1. gaseous Se(SiMe3)F, name: fluoro(trimethylsilyl)selenium: PBE0-D3(BJ)//ωB97X-D3(BJ) (remark: not checked against measurements) VIE 8.68 eV, adiabatic ionisation potential (AIP) 8.39 eV, electron affinity (vertical) 0.21 eV, AEA with rearrangement upon electron attachment 1.95 eV, VDE of the rearranged anion 3.61 eV
2. gaseous PbBr3, name: lead tribromide: B2GP-PLYP-D3(BJ)//ωB97X-D3(BJ) (remark: not checked against measurements) VIE 9.35 eV, AIE (cation rearranges) 8.38 eV, electron affinity (vertical) 4.05 eV, AEA 4.61 eV, VDE of the anion 4.79 eV
3. gaseous Rh(SiH3), name: (silyl)rhodium: CCSD(T)//ωB97X-D3(BJ) (remark: not checked against measurements; spin-contaminated) VIE 8.36 eV
4. gaseous MgF(OH), name: fluoro(hydroxo)magnesium: r2SCAN-D4//ωB97X-D3(BJ) (remark: not checked against measurements) VIE 10.86 eV, adiabatic ionisation potential (AIP) 10.66 eV, electron affinity (vertical) 0.24 eV, AEA 0.62 eV, VDE of the anion 1.17 eV
5. gaseous Y(NH2), name: amidoyttrium: ωB97M-V//ωB97X-D3(BJ) (remark: not checked against measurements) VIE 6.10 eV, adiabatic ionisation potential (AIP) 6.08 eV
6. gaseous VCl3(SH), name: trichloro(sulfanyl)vanadium: CCSD(T)//ωB97X-D3(BJ) (remark: not checked against measurements; a large triples correction) VIE 8.80 eV, adiabatic ionisation potential (AIP) 8.73 eV, electron affinity (vertical) 3.00 eV, AEA 3.46 eV, VDE of the anion 3.82 eV
7. gaseous Al(OMe)2, name: dimethoxoaluminium: PBE0-D3(BJ)//ωB97X-D3(BJ) (remark: not checked against measurements) VIE 8.16 eV, adiabatic ionisation potential (AIP) 6.95 eV, electron affinity (vertical) 0.99 eV, AEA 1.41 eV, VDE of the anion 1.77 eV
8. gaseous AlMe(SH), name: methyl(sulfanyl)aluminium: r2SCAN-D4//ωB97X-D3(BJ) (remark: not checked against measurements) VIE 7.60 eV, adiabatic ionisation potential (AIP) 6.81 eV, electron affinity (vertical) 0.85 eV, AEA 1.23 eV, VDE of the anion 1.52 eV
9. gaseous SiBrI3, name: bromotriiodosilane: PBE0-D3(BJ)//ωB97X-D3(BJ) VIE 9.11 eV
10. gaseous GeMe3(OtBu), name: (tert-butoxy)trimethylgermane: PBE0-D3(BJ)//ωB97X-D3(BJ) (remark: not checked against measurements) VIE 8.79 eV, adiabatic ionisation potential (AIP) 8.38 eV
11. gaseous C2F, name: fluoroethynyl radical: ωB97M-V//ωB97X-D3(BJ) (remark: not checked against measurements) VIE 11.39 eV, electron affinity (vertical) 2.96 eV, VDE of the anion 3.37 eV
12. gaseous RuCl2, name: ruthenium dichloride: B2GP-PLYP-D3(BJ)//ωB97X-D3(BJ) (remark: not checked against measurements) VIE 9.98 eV, adiabatic ionisation potential (AIP) 9.64 eV, electron affinity (vertical) 2.61 eV, AEA 2.67 eV, VDE of the anion 2.74 eV
13. gaseous RuI2, name: ruthenium diiodide: B2GP-PLYP-D3(BJ)//ωB97X-D3(BJ) (remark: not checked against measurements) VIE 8.76 eV, AEA 2.98 eV
14. gaseous 1,4-C6H4(NH2)2, name: 1,4-diaminobenzene: PBE0-D3(BJ)//ωB97X-D3(BJ) VIE 7.01 eV, adiabatic ionisation potential (AIP) 6.48 eV
15. gaseous Ni(EtCp)2, name: bis(ethylcyclopentadienyl)nickel: B2GP-PLYP-D3(BJ)//ωB97X-D3(BJ) (remark: spin-contaminated) VIE 6.62 eV
16. gaseous AlMe2Ph, name: dimethyl(phenyl)aluminium: ωB97M-V//ωB97X-D3(BJ) (remark: not checked against measurements) VIE 9.02 eV, adiabatic ionisation potential (AIP) 8.60 eV, AEA 0.02 eV, VDE of the anion 0.75 eV